Within DFT-PBEsol, Y2Ga2AlN5 (R3m) (remark: without LO-TO splitting) is found to have a maximum zone-center phonon frequency (no LO-TO splitting) of 738 cm^-1.

MgVO3 (Cmcm) (-0.8% biaxial strain in the (100) plane) was studied in PET-OMat-S (machine-learned potential) (remark: without LO-TO splitting), where its maximum zone-center phonon frequency (no LO-TO splitting) equals 964 cm^-1.

Within rVV10, Y2H2SeS3 (Pm) (+0.75% uniaxial deformation along [010]) (remark: without LO-TO splitting) is found to have a maximum zone-center phonon frequency (no LO-TO splitting) of 2536 cm^-1.

Within PET-OMat-S (machine-learned potential), HfTa2N (P4/nmm) (pressurized to 2 GPa) (remark: without LO-TO splitting) is found to have a maximum zone-center phonon frequency (no LO-TO splitting) of 552 cm^-1.